r2SCAN+rVV10 predicts that La5PdTe4 in No. 139 has a position of the reflectivity dip of 510 nm and a minimum reflectance of the dip of 21 %.
r2SCAN+SOC predicts that IrSCl in No. 156 has a bandgap (r2SCAN, SOC included) of 1.38 eV.
r²SCAN predicts that MgNi5As3 in No. 63 has a real part of the dielectric constant at a wavelength of 633 nm of -5.6 and an optical dielectric constant (imaginary part, 633 nm) of 18.
r2SCAN+U predicts that Ba2CuUO6 in I4/m has a ⟨q_Bader⟩(Ba) of 1.61 e, a ⟨q_Bader⟩(Cu) of 1.23 e, a ⟨q_Bader⟩(U) of 2.87 e and a ⟨q_Bader⟩(O) of -1.22 e.